Simulation summary

| compound | space group | theory | result |
|---|---|---|---|
| Sc2HfS5 | Cmcm | r2SCAN meta-GGA | calculated least direct gap with spin-orbit coupling 1.89 eV |
| LaHf4N6 | Cmcm | r2SCAN meta-GGA | field gradient Vzz (La) 9.40 ×10²¹ V/m²; field gradient's asymmetry (La) 0.63; quadrupole coupling size (La) 46.8 MHz; highest NQR line (La) 9.61 MHz |